1. zinc-blende SiGe [F-43m], vacancy of Si, an ordered alloy, charge -1, spin 3/2, about Td symmetry, nucleus: Ge with 3 Si at 2.42 Å, with the most spin, mean of 4 alike: r2SCAN on HSE06 geometries (remark: the isotropic part lacks core polarization) isotropic hyperfine coupling A_iso of the ⁷³Ge nucleus -70.5 MHz, anisotropic ⁷³Ge hyperfine coupling constant b (A∥ = a + 2b) -5.05 MHz